Computed values

| compound | symmetry | system | functional | remark | result |
|---|---|---|---|---|---|
| AsS | P212121 | P substituting for S (site 1 of 2), 1 in 16 | HSE06+D3(BJ) | doubtful: it includes the strain energy of another functional's geometry | substitution energy 1.71 eV |
| BiRbF6 (11-20) surface | R-3, #148 | film 3.9 angstroms in thickness | HISS | - | computed smallest direct gap 6.603 eV |
| Zn2HgTe3 | Cc, #9 | - | DFT (PBEsol) | without LO-TO splitting | top optical phonon 184 cm⁻¹ |
| Zn2HgCdS4 | P-42m, #111 | neutral cadmium vacancy (VCd), supercell of 32 atoms | DSH | doubtful: a hybrid seldom loses a moment, so this one has probably kept a false state from its start | computed widest gap near the Fermi level 2.025 eV; computed gap between filled and empty levels 0.000 eV; net spin moment of the cell 0.000 μB; largest spin moment on one atom 0.000 μB |